Computed values

MnFe$_2$Ga$_3$ (space group Cmmm)
functional: HSE06
mean density of states in a window of roughly ±0.4 eV centred on E$_F$: 0.266 states/eV per atom
max. atomic spin moment m$_s$: 3.849 μB

NaAsS$_2$ (space group C2/c), (0 0 1) surface plane, d$_{slab}$ = 11.0 Å
functional: PET-OMat-S (machine-learned potential)
surface energy σ: 0.10 J m-2